Crystal  Space group  System  Theory  Remark  Largest host-atom relaxation distance [angstrom]
IrAl5  I4/mcm  neutral Ir interstitial, 48-atom cell  r2SCAN meta-GGA  -  0.203
RbK3Na2As2  P3m1  neutral H interstitial, 32-atom cell  r2SCAN meta-GGA  -  0.456
orthorhombic In4AsSb3  Pmm2  neutral H at an interstitial site, periodic cell with 32 atoms  r2SCAN meta-GGA  -  0.481
orthorhombic Sr5Ga2Sb  Fmmm  neutral Sb on the Ga site, periodic cell with 32 atoms  r2SCAN meta-GGA  -  0.150
Mn2CoGe  P4/mmm  neutral N interstitial, 32-atom cell  GGA-PBEsol  -  0.065
Tl2PbZrS4  C2/c  neutral Li interstitial, 32-atom cell  r2SCAN meta-GGA  -  0.456
triclinic PVS4  P-1  neutral S self-interstitial, periodic cell with 36 atoms  rVV10  doubtful  0.711
Zr4ZnO2  P21/m  neutral Zn interstitial, 28-atom cell  r2SCAN meta-GGA  -  1.303